Calculations on a substitutional Mo impurity at the Hf site in monoclinic hafnium oxide (charge -3, spin 1/2, about C1 symmetry, nucleus: O with 3 Hf at 2.09 to 2.19 Å and 1 Mo at 2.17 Å, 2.17 Å from the atom with the most spin) with DD-PBE0 on HSE06 geometries (remark: this charge is never the stable one) yield an isotropic ¹⁷O hyperfine coupling a of 2.58 MHz, an axial ¹⁷O hyperfine coupling b (A∥ = a + 2b) of -3.35 MHz, a quadrupole coupling eQVzz/h of ¹⁷O of -1.42 MHz and a net spin on the atom (in its Voronoi cell) of 0.034 electrons. Calculations on a vacancy of In in bixbyite In2O3 (space group Ia-3) (charge -2, spin 1/2, on the In site with 6 O at a mean 2.19 Å, about C1 symmetry, nucleus: O with 3 In at 2.20 to 2.28 Å, with the most spin) with HSE06 (remark: this charge is never the stable one) yield an isotropic ¹⁷O hyperfine coupling a of -50.2 MHz, an axial ¹⁷O hyperfine coupling b (A∥ = a + 2b) of -125 MHz, a quadrupole coupling eQVzz/h of ¹⁷O of -14.0 MHz, a field-gradient asymmetry η of 0.12, a net spin on the atom (in its Voronoi cell) of 0.858 electrons and a net s spin on the atom (in its PAW sphere) of 0.013 electrons.